Within mTASK, TaIrGe in F-43m is found to have a conduction-band effective mass of 0.28 mₑ.
Within r²SCAN, AlHfTaO6 in P42nm is found to have a conduction-band effective mass of 1.08 mₑ.
Sr5TeS3Se in Cm was studied in PBEsol (remark: doubtful), where its conduction-band effective mass equals 0.38 mₑ.
LuAlWO6 in P312 was studied in AK13, where its conduction-band effective mass equals 1.59 mₑ.
Within rVV10, Cd2MnCl6 in P-31m is found to have a conduction-band effective mass of 0.49 mₑ.
ordered Ga0.8In0.2As in I-4m2 was studied in EV93, where its conduction-band effective mass equals 0.05 mₑ.
Cd2BeSSe2 in P3m1 was studied in LAK, where its conduction-band effective mass equals 0.19 mₑ.
CsScSSe in R3m was studied in MS-B86bl, where its conduction-band effective mass equals 0.70 mₑ.
Ac4N2S3 in C2/m was studied in HSE06, where its conduction-band effective mass equals 0.89 mₑ.
Within SCAN+rVV10, SrCd2H6 in P-31m is found to have a conduction-band effective mass of 0.52 mₑ.
SrPbTi2O6 in Pmm2 was studied in PBEsol (remark: doubtful), where its conduction-band effective mass equals 0.67 mₑ.
ordered K2S0.5Te0.5 in R-3m was studied in r²SCAN, where its conduction-band effective mass equals 0.34 mₑ.
Within r²SCAN, K2PoI6 in I4/m is found to have a conduction-band effective mass of 0.59 mₑ.
Al3PBiSb in P3m1 was studied in HSE06, where its conduction-band effective mass equals 0.19 mₑ.
Within vdW-DF-C09, KSnH in P21/m is found to have a conduction-band effective mass of 0.13 mₑ.
Within LDA, Ti2Si3C5 in I-4m2 (remark: doubtful: the gap is so narrow that the bands may be inverted) is found to have a conduction-band effective mass of 0.40 mₑ.